Computed values

Be$_2$GeSiAsP$_3$ in P1 by DFT (r2SCAN) -> incompressibility 92 GPa
Pd2Al in Pnma, Mn substituting for Al, 1 in 8 by DFT (r2SCAN) -> density of states N(E) averaged over approximately E$_F$ ± 0.4 eV 0.346 states/eV per atom, spin polarization P close to the Fermi level 0.28 %, net magnetic moment of the simulation cell (spin only) 4.491 μB, maximum local spin moment 4.011 μB
Cu$_3$Sn in P6$_3$/mmc, W-for-Cu substitution, 1 out of 18 by DFT (r2SCAN) -> density of states N(E) averaged over approximately E$_F$ ± 0.4 eV 0.340 states/eV per atom
Ba2Au in I4/mmm, Ca substituting for Ba, 1 in 18 by HSEsol -> density of states N(E) averaged over approximately E$_F$ ± 0.4 eV 0.748 states/eV per atom